First-principles data

compound	symmetry	method	result
YIr2O6	P-31m, No. 162	r2SCAN	electrons per atom (filled shells, Y 4d) 1.0; band centre from the valence band top (filled shells, Y 4d) -4.52 eV; electrons per atom (filled shells, Ir 5d) 6.5; band centre from the valence band top (filled shells, Ir 5d) -3.76 eV; electrons per atom (filled shells, O 2p) 4.9; band centre from the valence band top (filled shells, O 2p) -4.37 eV
cuprous hydride	P6_3mc, No. 186	r2SCAN	electron density of states mass 1.1 m_e; effective density of conduction states at 300 K 2.9e+19 per cm³; hole mass 0.51 m_e; hole density of states mass 1.8 m_e; effective density of valence states at 300 K 5.9e+19 per cm³; distance to the next valence band 1.66 eV